Compound	Symmetry	Case	Theory	Remark	Result
Zn3CoTaN4	Pm	-	r2SCAN meta-GGA	-	ρ_calc 6.33 g/cc; signed distance to the hull of all other phases (positive above) 78 meV atom⁻¹; cohesive energy Ec 4.43 eV per atom; density of states at the Fermi energy 0.09 per eV per atom
rhombohedral Al3CrO6	R-3, rhombohedral	-	r²SCAN+U	-	ρ_calc 4.32 g/cc; signed distance to the hull of all other phases (positive above) 9 meV atom⁻¹
orthorhombic MoSn3As6	Cmmm, orthorhombic	-	r²SCAN+rVV10	-	ρ_calc 6.86 g/cc; signed distance to the hull of all other phases (positive above) 55 meV atom⁻¹; cohesive energy Ec 3.57 eV per atom; density of states at the Fermi energy 0.30 per eV per atom
monoclinic AuSbS3	P21/m, monoclinic	-	r²SCAN+rVV10	-	calculated minimum direct band gap 1.29 eV
SrLa2CuO5	Pnnm	-	r2SCAN meta-GGA	-	magnetic moment per atom 0.00 μ_B/atom
BaFe2S4	Cccm	(023) surface	r2SCAN meta-GGA	may be polar	surface energy σ 0.41 J/m^2
BiMnSiO5	C2/c	-	HSE06 hybrid DFT	-	magnetic moment per atom 0.00 μ_B/atom
orthorhombic WCo4Pd5	Cmmm, orthorhombic	-	r2SCAN meta-GGA	the magnetic order is undecided	magnetic moment per atom 0.81 μ_B/atom
monoclinic TiTcO4	P2/c, monoclinic	-	r²SCAN+U	-	highest magnetic moment on any atom 1.63 μB; saturation magnetization 0.00 T; energy advantage of parallel spin alignment over the best alternative arrangement -57 meV per magnetic atom
tetragonal Mn3Al	I4/mmm, tetragonal	-	r2SCAN meta-GGA	-	E_f -0.19 eV per atom
Mg30CoAlO32	P4/mmm	-	r²SCAN+U	-	elastic shear modulus 131 GPa; Young's modulus 313 GPa
rhombohedral CaZnSnN2	R3m, rhombohedral	-	r2SCAN meta-GGA	-	volume 15.0 Å³/atom
triclinic Zn6Fe10S21	P1, triclinic	-	HSE06 hybrid DFT	-	calculated electronic band gap 1.94 eV
monoclinic MgAuInSe2	P21/m, monoclinic	-	r²SCAN+rVV10	-	volume 23.3 Å³/atom
Bi3NiO6	P1	-	r²SCAN+U+rVV10	-	ρ_calc 8.79 g/cc; signed distance to the hull of all other phases (positive above) 44 meV atom⁻¹
Cu2NiIn	R3m	no spin	r2SCAN meta-GGA	-	E_f -0.03 eV per atom